Computed values

formula; space group; case; functional; remark; result
CdS4Zn3; P-4m2; -; Stillinger-Weber (force field); -; "shear modulus (VRH average) 27.62 GPa; isotropic Young's modulus in the Voigt–Reuss–Hill (VRH) scheme 73.85 GPa; single-crystal elastic constant C11 127.3 GPa; single-crystal elastic constant C12 47.17 GPa; single-crystal elastic constant C13 56.84 GPa; single-crystal elastic constant C33 104.3 GPa"
Gd2CoAl4Pb2; I4/mmm; -; MACE-MPA-0 (machine-learned potential); -; "shear modulus (VRH average) 45.63 GPa; isotropic Young's modulus in the Voigt–Reuss–Hill (VRH) scheme 114.1 GPa; single-crystal elastic constant C11 137.5 GPa; single-crystal elastic constant C12 47.54 GPa; single-crystal elastic constant C13 38.50 GPa; single-crystal elastic constant C33 161.7 GPa"
BiCuO2; R-3m; -; MACE-MPA-0 (machine-learned potential); -; "shear modulus (VRH average) 20.09 GPa; isotropic Young's modulus in the Voigt–Reuss–Hill (VRH) scheme 55.81 GPa; single-crystal elastic constant C11 107.9 GPa; single-crystal elastic constant C12 55.07 GPa; single-crystal elastic constant C13 73.50 GPa; single-crystal elastic constant C33 163.1 GPa"
Al5Cu3NiPt; P4mm; -; MACE-MPA-0 (machine-learned potential); -; "shear modulus (VRH average) 27.54 GPa; isotropic Young's modulus in the Voigt–Reuss–Hill (VRH) scheme 77.67 GPa; single-crystal elastic constant C11 147.4 GPa; single-crystal elastic constant C12 141.0 GPa; single-crystal elastic constant C13 142.4 GPa; single-crystal elastic constant C33 150.1 GPa"
Ag2ClCsO; P4/mmm; -; MACE-MPA-0 (machine-learned potential); doubtful: it relaxed to a cell whose proportions differ from the given one's by over 8%; "shear modulus (VRH average) 8.26 GPa; isotropic Young's modulus in the Voigt–Reuss–Hill (VRH) scheme 21.83 GPa; Γ-point frequency of the computational cell's topmost phonon branch 317.3 cm^-1; Poisson's ratio (Hill) 0.321"
CuGe2InO6; R3; -; MACE-MPA-0 (machine-learned potential); -; "shear modulus (VRH average) 56.62 GPa; isotropic Young's modulus in the Voigt–Reuss–Hill (VRH) scheme 148.9 GPa; single-crystal elastic constant C11 285.5 GPa; single-crystal elastic constant C12 129.0 GPa; single-crystal elastic constant C13 71.93 GPa; single-crystal elastic constant C33 162.8 GPa"
Mn2ScZn4; I4/mmm; -; MACE-MPA-0 (machine-learned potential); not the ground state; "shear modulus (VRH average) 40.11 GPa; isotropic Young's modulus in the Voigt–Reuss–Hill (VRH) scheme 99.62 GPa; single-crystal elastic constant C11 127.8 GPa; single-crystal elastic constant C12 63.59 GPa; single-crystal elastic constant C13 32.56 GPa; single-crystal elastic constant C33 87.58 GPa"
Cd2STe4Zn3; R3m; -; PBEsol; -; "shear modulus (VRH average) 18.19 GPa; isotropic Young's modulus in the Voigt–Reuss–Hill (VRH) scheme 48.47 GPa; single-crystal elastic constant C11 72.31 GPa; single-crystal elastic constant C12 34.61 GPa; single-crystal elastic constant C13 32.24 GPa; single-crystal elastic constant C33 92.60 GPa"
CoNiAl5; R3m; -; PET-OMat-S (machine-learned potential); -; "shear modulus (VRH average) 48.02 GPa; isotropic Young's modulus in the Voigt–Reuss–Hill (VRH) scheme 125.7 GPa; single-crystal elastic constant C11 163.0 GPa; single-crystal elastic constant C12 88.65 GPa; single-crystal elastic constant C13 62.45 GPa; single-crystal elastic constant C33 234.4 GPa"
Cd2Mg2S3Se; R3m; -; PET-OMAD-S (machine-learned potential); -; "shear modulus (VRH average) 15.40 GPa; isotropic Young's modulus in the Voigt–Reuss–Hill (VRH) scheme 42.26 GPa; single-crystal elastic constant C11 80.70 GPa; single-crystal elastic constant C12 45.16 GPa; single-crystal elastic constant C13 39.42 GPa; single-crystal elastic constant C33 85.39 GPa"
CoCu6Pt; P-6m2; in the CoPtNi6 lattice; EAM (force field); -; "shear modulus (VRH average) 72.28 GPa; isotropic Young's modulus in the Voigt–Reuss–Hill (VRH) scheme 193.0 GPa; single-crystal elastic constant C11 310.1 GPa; single-crystal elastic constant C12 171.5 GPa; single-crystal elastic constant C13 117.2 GPa; single-crystal elastic constant C33 325.1 GPa"
InSbS3Se; P1; -; PET-OMat-S (machine-learned potential); -; "shear modulus (VRH average) 6.29 GPa; isotropic Young's modulus in the Voigt–Reuss–Hill (VRH) scheme 15.68 GPa; Poisson's ratio (Hill) 0.247; longitudinal wave velocity of the polycrystalline aggregate 2.284 km s⁻¹; transverse elastic wave velocity in the polycrystal 1.324 km s⁻¹; Debye temperature (elastic) 138.1 K"